First-principles data

crystal; system; functional; remark; result
surface reaction SiI₂_ads → SiI_ads + I_ads on NiSi(010) terminated by both Ni and Si atoms (axis convention b < a < c); -; RPBE//rev-vdW-DF2; not checked against measurements; reaction energy at infinite separation of the adsorbed species -0.42 eV
amorphous InGaZnO4 of low density (5.53 g/cm³); In atom (bonded to 5 O at 2.03 to 2.16 Å), defect-free, quenched sample 8; r2SCAN with semicore states; "such values missed their lab check, which had only other elements; a learned potential made the glass; the sign means little, as η is near 1"; ¹¹⁵In quadrupole coupling C_Q (eQV_zz/h) 210 MHz